When the calcium manganese tantalum nitride CaMnTa2N4 (Cmcm, #63) is calculated with r²SCAN, the states at Fermi level with spin-orbit coupling is 0.05 per eV per atom and the cohesive energy with spin-orbit coupling is 6.07 eV/atom.